Calculated properties

With PW91+U, we obtain for CoF2 [P4_2/mnm] a net spin moment of 1.0 Bohr magnetons per atom.

Calculations on LiCo3C [Pm-3m] with LAK yield a net spin moment of 1.0 Bohr magnetons per atom.

With HSE06, we obtain for SrFeO2 [P4/mmm] (spins ferromagnetic) a net spin moment of 1.0 Bohr magnetons per atom.

Calculations on BaMoP2O8 [C2/m] (+2% biaxial strain in the (001) plane) with PBEsol yield a net spin moment of 0.2 Bohr magnetons per atom.

With r2SCAN+rVV10, we obtain for Mn2AsBr [P3m1] (at 1 GPa) a net spin moment of 0.0 Bohr magnetons per atom.

Calculations on MgFe3O2F6 [P2_1/c] with PBE+U yield a net spin moment of 0.0 Bohr magnetons per atom.

With PBE, we obtain for CoAgCu [P3m1] (-3% biaxial strain in the (0001) plane) a net spin moment of 0.0 Bohr magnetons per atom.

Calculations on InCrO3 [Pna2_1] (+1.6% biaxial strain in the (100) plane) with PBE yield a net spin moment of 0.6 Bohr magnetons per atom.

With PBE, we obtain for TiNbO4 [P21] a net spin moment of 0.2 Bohr magnetons per atom.

With PBE, we obtain for Co3Ir [P4/mmm] a net spin moment of 1.1 Bohr magnetons per atom.

With PW91, we obtain for TaNiAl2 [I4/mmm] (on the lattice of TaNiGa2) a net spin moment of 0.0 Bohr magnetons per atom.

Calculations on KEuHfNbO6 [F-43m] with PBEsol yield a net spin moment of 0.7 Bohr magnetons per atom.